DFT results

CrLu3Mg2S8 [R-3m, no. 166] by DFT (r2SCAN) (remark: without scattering by spins) => r2SCAN phonon thermal conductivity in the a direction at 300 K from Boltzmann transport theory 8.99 W m⁻¹ K⁻¹, b-axis lattice thermal conductivity at 300 K from the Boltzmann transport equation with r2SCAN 8.99 W m⁻¹ K⁻¹, lattice thermal conductivity along [001] at 300 K obtained by solving the BTE with r2SCAN force constants 7.67 W m⁻¹ K⁻¹, isotopically pure average lattice thermal conductivity at 300 K (r2SCAN, BTE) 8.59 W m⁻¹ K⁻¹, maximum directional lattice thermal conductivity at 300 K from the Boltzmann transport equation with r2SCAN 8.99 W m⁻¹ K⁻¹
BCLi [P63/mmc, no. 194] by r2SCAN+rVV10 => r2SCAN phonon thermal conductivity in the a direction at 300 K from Boltzmann transport theory 133.19 W m⁻¹ K⁻¹, b-axis lattice thermal conductivity at 300 K from the Boltzmann transport equation with r2SCAN 133.19 W m⁻¹ K⁻¹, lattice thermal conductivity along [001] at 300 K obtained by solving the BTE with r2SCAN force constants 28.08 W m⁻¹ K⁻¹, MFP below which phonons contribute 50% of κ_lat at 300 K (r²SCAN, BTE) 44.1 nm, isotopically pure average lattice thermal conductivity at 300 K (r2SCAN, BTE) 111.82 W m⁻¹ K⁻¹, τ_4ph⁻¹/τ_tot⁻¹ for heat-carrying modes (r2SCAN-BTE, T = 300 K) 10.3 %